LC-ωPBE-D3(BJ)/SMD//B3LYP-D4 run on the aqueous cleavage of the Si-Si bond of Si(SiH3)F2-SiH3 (a cluster model of silicon) by F⁻, no further explicit waters, etchant at 1 mol/L, associative path (remark: this method missed its lab check; no saddle was found, so a constrained structure stands in for it; with so few waters the separated reactants lie too high, so the etchant seems too reactive) finished: ΔG_TS1 relative to the sum of the isolated reactants (Si–F bond making, T = 25 °C) = 20.7 kJ/mol, Gibbs free energy of TS2 (Si–Si bond cleavage) relative to the separated reactants at 25 °C = 4.2 kJ/mol
ωB97M-V/SMD//B3LYP-D4 run on aqueous-phase oxidation by H2O2 of the Si-H bond in silicon modeled as a SiH(SiH3)F-H cluster, with 3 extra water molecules treated explicitly, 1 mol L⁻¹ etchant, oxidation via a multistep mechanism (remark: this method missed its lab check; in ωB97M-V/SMD it lies below a neighboring minimum, so is no barrier from that side) finished: ΔG‡(TS1) vs. separated reactants (Si–O formation + H transfer, 25 °C) = 36.9 kJ/mol
PBE0-D3(BJ)/SMD//B3LYP-D4 run on reaction of H3PO4 with Sn(OH)3–OSn(OH)3 (model compound for SnO2) that cleaves the Sn–O linkage in aqueous solution, 1 additional explicit water molecule(s), 1 M etchant, pathway starting with coordination of the new group to the metal (remark: this method missed its lab check; in ωB97M-V/SMD it lies below a neighboring minimum, so is no barrier from that side; includes the metal's uptake of water; the metal may hold too few waters; forms with a further bridge, which can be much lower, were left out) finished: ΔG_TS1 relative to the sum of the isolated reactants (Sn–O bond making, T = 25 °C) = -31.9 kJ/mol, Gibbs free energy of TS3 (Sn-O bond cleavage) relative to the separated reactants at 25 °C = -31.1 kJ/mol
LC-ωPBE-D3(BJ)/SMD//B3LYP-D4 run on H3PO4-aided aqueous reaction of water with the SiCN model cluster SiF3-NHCH3 that breaks the Si–N bond, 1 M etchant, 3 more waters treated explicitly, associative channel (remark: this method missed its lab check; no saddle was found, so a constrained structure stands in for it; in ωB97M-V/SMD it lies below a neighboring minimum, so is no barrier from that side) finished: ΔG_TS1 relative to the sum of the isolated reactants (Si–O bond making, T = 25 °C) = 28.8 kJ/mol
ωB97M-V/SMD//B3LYP-D4 run on Si-Si cleavage reaction between F⁻(aq) and the SiH(SiH3)2-SiH3 cluster model of silicon, 1 M etchant, 3 more waters treated explicitly, associative channel (remark: this method missed its lab check; no saddle was found, so a constrained structure stands in for it; in ωB97M-V/SMD it lies below a neighboring minimum, so is no barrier from that side) finished: ΔG_TS1 relative to the sum of the isolated reactants (Si–F bond making, T = 25 °C) = 56.8 kJ/mol, Gibbs free energy of TS2 (Si–Si bond cleavage) relative to the separated reactants at 25 °C = 102.5 kJ/mol
ωB97M-V/SMD//B3LYP-D4 run on reaction of HF with Al(OH)F(H2O)–OAl(OH)2(H2O) (model compound for Al2O3) that cleaves the Al–O linkage in aqueous solution, 3 additional explicit H₂O, etchant at 1 mol L⁻¹, path starting with binding of the new group at the metal center (remark: this method missed its lab check; includes the metal's uptake of water; the metal may hold too few waters; forms with a further bridge, which can be much lower, were left out) finished: ΔG_TS1 relative to the sum of the isolated reactants (Al–F bond making, T = 25 °C) = -10.6 kJ/mol
PBE0-D3(BJ)/SMD//B3LYP-D4 run on reaction of H3PO4 with Si(OH)F2–OSiH3 (model compound for SiO2) that cleaves the Si–O linkage in aqueous solution, 1 further explicit water, etchant at 1 mol/L, associative path (remark: this method missed its lab check; in ωB97M-V/SMD it lies below a neighboring minimum, so is no barrier from that side) finished: ΔG_TS1 relative to the sum of the isolated reactants (Si–O bond making, T = 25 °C) = 29.2 kJ/mol, Gibbs free energy of the second transition state (H transfer) relative to the separated reactants at 25 °C = 48.0 kJ/mol
r²SCAN-D4/SMD//B3LYP-D4 run on hydrolysis of the In–P bond in the InP cluster model In(OH)2(H2O)-PH2 by H2O in aqueous solution, no extra explicit waters, [etchant] = 1 mol/L, by hydrolysis (remark: this method missed its lab check; includes the metal's uptake of water; the metal may hold too few waters) finished: free energy of transition state TS1 above the separated reactants, transfer of 2 H, 25 °C = 85.5 kJ/mol, relative Gibbs free energy of the intermediate at 25 °C (bond not yet cleaved, nothing new on the metal centre apart from water, separated reactants = 0) = 35.3 kJ/mol, ΔG_TS2 relative to the free reactants (In-P breaking, T = 25 °C) = 50.7 kJ/mol